Within rev-vdW-DF2, HCOOH on N(CH3)2-precovered Mo(321) (3.6 N(CH3)2/nm²) (1.11 nm² cell) is found to have a q_ads (Bader) of -1.05 e, an adsorption-induced work function change of 0.12 eV and an ω_max of the adsorbate (harmonic) of 3384 1/cm. Within rev-vdW-DF2, O3 adsorbed on Ru(10-15) precovered with 1.8 (EtCp) per nm² (1.69 nm² cell) (remark: includes a transfer of charge that depends on the cell, and is probably overstated; an adsorbed state may be short-lived; only a state on top of the layer, and a chemisorbed one may have been missed; it may split as it lands) is found to have a q_ads (Bader) of -0.59 e, an adsorption-induced work function change of 0.82 eV and an ω_max of the adsorbate (harmonic) of 1036 1/cm. Within rev-vdW-DF2, adsorbed atomic I on the Al-terminated (001) surface of θ-phase CuAl2 with a preadsorbed Cu coverage of 21.9 nm⁻² (1.46 nm² cell) (remark: the surface itself rearranges; the layer rearranges into a lower form than its reference; the layer is metastable) is found to have a q_ads (Bader) of -0.28 e, an adsorption-induced work function change of 0.13 eV and an ω_max of the adsorbate (harmonic) of 116 1/cm. Within rev-vdW-DF2, SiH3CH3 adsorbed on Si-terminated MnP-type RhSi(011) (axes b < a < c) precovered with 4.4 CH2CHCH2 per nm² (1.58 nm² cell) is found to have a q_ads (Bader) of 0.00 e, an adsorption-induced work function change of -0.03 eV and an ω_max of the adsorbate (harmonic) of 3026 1/cm. Within rev-vdW-DF2, silicon adatom on silicon-precovered iridium (211) (3.7 × 10¹⁴ preadsorbed atoms/cm²) (1.09 nm² cell) is found to have a q_ads (Bader) of 0.71 e, an adsorption-induced work function change of -0.03 eV and an ω_max of the adsorbate (harmonic) of 265 1/cm.